DFT results

clean GaAs(001)-c(4×4)β, reaction Sb(CH3)3(g) → Sb(CH3)2* + CH3* (dissociative adsorption) at the two atoms of one dimer (bare As and bare As), the dimer is the middle one of its block, 1.28 nm² cell
functional: r2SCAN+rVV10
remark: not checked against measurements
adsorption energy before reaction (negative if bound): -0.51 eV
energy of the product at the best site found, relative to the separated reactants: -0.82 eV

α-cristobalite SiO₂(101) at a hydroxyl coverage of 4.9 nm⁻² (one OH per silanol Si), reaction O-Mg(C5H5)* + H2O2 → O-Mg(OOH)* + CpH (co-reactant's ligand exchange; following O-H* + MgCp2 → O-Mg(C5H5)* + CpH; the grafted Mg is bonded to one O and one OH of the surface), cell area 1.63 nm²
functional: HSE06-D3(BJ)//r2SCAN+rVV10
remark: not checked against measurements
reactant adsorption energy (negative if bound): -0.79 eV
reaction energy with reactants and products at infinite separation: -0.10 eV
E(adsorbed products before desorption) − E(separated reactants): -0.81 eV
energy of desorption of the volatile reaction product: 0.70 eV

adsorbate-free Au(111), reaction H2O → OH* + H* (dissociative adsorption), 1.16 nm² supercell
functional: rev-vdW-DF2//r2SCAN+rVV10
remark: not checked against measurements
adsorption energy before reaction (negative if bound): -0.22 eV
reaction energy relative to the separated reactants: 1.43 eV
energy of the product at the best site found, relative to the separated reactants: 1.27 eV

2×1-reconstructed Si(100) surface with each dimer atom capped by a single hydrogen atom, reaction Si-H* + Zr(NEtMe)4 → Si-NEtMe* + ZrH(NEtMe)3 (ligand's swap with surface hydrogen), cell area 1.18 nm²
functional: HSE06-D3(BJ)//r2SCAN+rVV10 with a ωB97M-V cluster correction
remark: not checked against measurements
reactant adsorption energy (negative if bound): -0.97 eV
reaction energy with reactants and products at infinite separation: 0.32 eV
E(adsorbed products before desorption) − E(separated reactants): -0.81 eV
energy of desorption of the volatile reaction product: 1.14 eV